Computed values

Calculations on BaSrZrPdO$_6$ [F$\bar{4}$3m, cubic] with r2SCAN meta-GGA (remark: doubtful: the cell and its end members may not have kept one structure) yield an energy relative to the composition-weighted average of Ba$_2$ZrPdO$_6$ and Sr$_2$ZrPdO$_6$ in their Fm$\bar{3}$m forms of 5.081 meV atom⁻¹.